Simulation summary

compound & symmetry & case & theory & result \\
\hline
cubic sodium bismuthide(1 1 0) surface & - & 16.1-Å-thick slab & DFT (PBEsol) & γ$_{surf}$ 0.36 J/m^2 \\
Li1 Sb1 Te2(11$\bar{2}$0) surface & R$\bar{3}$m, #166 & 8.5-Å-thick slab & DFT (PBEsol) & γ$_{surf}$ 0.34 J/m^2 \\
Ge8 Li1 N12 Na3 & Cm, #8 & - & PBEsol0 & calculated bandgap 4.72 eV \\
Cs2 Hg1 I6 Pd1 & I4/mmm, #139 & - & DFT (PBE) & volume 44.9 Å3/atom \\
Al2 Ga2 In1 Sb5 & R3m, #160 & substitutional Ge impurity at the Sb site (Ge$_\text{Sb}$) (next to 4 Ga), Ge doping level: 20% & DFT (PBE) & a-axis lattice constant 4.386 angstrom; c lattice constant 54.25 angstrom; ⟨d$_{NN}$⟩ (dopant site, 4-fold coordination) 2.575 angstrom; ΔV$_{atom}$/V$_{atom}$ -3.976 % \\
CrB-type nickel monoboride & - & substitutional Co impurity at the Ni site (Co$_\text{Ni}$), substituted fraction x = 1/12 & DFT (r2SCAN) & substitution energy E$_{sub}$ -0.15 eV \\
Pt1 S2 Se2 Zr1 & P3m1, #156 & substitutional As impurity at the S site (As$_\text{S}$) (next to 3 Zr), substituted fraction x = 1/8 & r²SCAN+D3(BJ) & a-axis lattice constant 3.679 angstrom; c lattice constant 10.96 angstrom; ⟨d$_{NN}$⟩ (dopant site, 3-fold coordination) 2.668 angstrom; ΔV$_{atom}$/V$_{atom}$ -2.466 % \\
Al1 As2 Ga3 P1 Sb1 & Cm, #8 & - & DFT (PBEsol) & m$_h$* (harmonic average over directions) 0.112 m_e; Hill shear modulus 40.31 GPa; Hill-averaged Young's modulus 100.9 GPa; ω$_{max}$(Γ) of the simulation cell 381.1 cm⁻¹; mixing enthalpy with respect to Cm Ga$_4$PAs$_2$Sb and Cm Al$_4$PAs$_2$Sb -6.298 meV atom⁻¹ \\